Relaxed structures from a DFT study of the reaction SiH3Cl* → SiH3* + Cl* on Ru/Si-terminated CsCl-type RuSi(110) precovered with 3.1 PF3 per nm²

They can include metastable forms and reference structures, such as a clean host or a free molecule. Learned potentials proposed many of the starting structures, and made any amorphous part.

A slab (F9P3Ru32Si32), relaxed in rev-vdW-DF2 with the first 32 atoms held:
76
Lattice="10.1525 0 0 -3.3842 9.5719 0 0 0 22.5" pbc="T T F"
Ru 0.846 1.196 6
Si 3.384 1.196 6
Ru 5.922 1.196 6
Si 8.46 1.196 6
Si 0 3.59 6
Ru 2.538 3.59 6
Si 5.076 3.59 6
Ru 7.614 3.59 6
Ru -0.846 5.982 6
Si 1.692 5.982 6
Ru 4.23 5.982 6
Si 6.768 5.982 6
Si -1.692 8.375 6
Ru 0.846 8.375 6
Si 3.384 8.375 6
Ru 5.922 8.375 6
Si 0 0 8.072
Ru 2.538 0 8.072
Si 5.076 0 8.072
Ru 7.614 0 8.072
Ru -0.846 2.393 8.072
Si 1.692 2.393 8.072
Ru 4.23 2.393 8.072
Si 6.768 2.393 8.072
Si -1.692 4.786 8.072
Ru 0.846 4.786 8.072
Si 3.384 4.786 8.072
Ru 5.922 4.786 8.072
Ru -2.538 7.179 8.072
Si 0 7.179 8.072
Ru 2.538 7.179 8.072
Si 5.076 7.179 8.072
Ru 0.84 1.201 10.089
Ru 5.864 1.23 10.132
Ru 2.597 3.555 10.132
Ru 7.62 3.586 10.089
Ru -0.898 6.026 10.132
Ru 4.173 6.023 10.148
Ru 0.903 8.335 10.148
Ru 5.974 8.331 10.132
Si 3.366 1.176 10.166
Si 8.463 1.201 10.167
Si -0.003 3.586 10.165
Si 5.094 3.607 10.166
Si 1.675 5.958 10.174
Si 6.756 5.958 10.167
Si -1.681 8.398 10.165
Si 3.401 8.4 10.177
Ru 7.633 0.024 12.095
Ru -0.845 2.396 12.126
Ru 0.83 4.76 12.092
Ru 5.922 4.779 12.109
Ru -0.855 9.571 12.107
Si 5.101 0.014 12.215
Si 3.367 4.78 12.214
Si 0 7.16 12.214
Si 5.082 7.206 12.214
Si -0.004 0.032 12.267
Si 1.666 2.393 12.271
Ru 4.227 2.387 12.333
Si 6.798 2.399 12.269
Si -1.684 4.762 12.272
Ru 7.614 7.173 12.333
Ru 2.535 7.179 12.363
P 4.199 2.357 14.55
P 2.539 7.153 14.581
P 7.585 7.16 14.551
F 3.301 1.287 15.288
F 3.707 3.629 15.348
F 6.977 5.911 15.301
F 1.689 6.067 15.343
F 6.807 8.279 15.345
F 5.529 2.112 15.362
F 3.896 6.945 15.363
F -1.21 7.251 15.355
F 2.035 8.418 15.382
